DFT results

- orthorhombic AlBNP (Pmm2), -1.2% uniaxial strain along [001]: rSCAN near-Fermi-level density of states (DOS, window half-width ≈ 0.2 eV) 0.148 states/eV per atom
- tetragonal GaRu8 (I4/mmm): HSE06 calculated energy band gap 0.00 eV